Simulation summary

DFT-r2SCAN run on FeCu2Al4 in I4/mmm finished: average DOS within approximately ±0.2 eV of the Fermi level = 0.460 states/eV per atom, E − E(R3m) = 5.13 meV/atom
BEEF-vdW run on HfVSb (hafnium vanadium antimonide) in I4/mmm, (110) biaxial strain, ε = -0.5% finished: average DOS within approximately ±0.2 eV of the Fermi level = 0.573 states/eV per atom, E(ε) − E(0) = 1.051 meV/atom, half-trace of the in-plane stress tensor (compression negative) = -1.677 GPa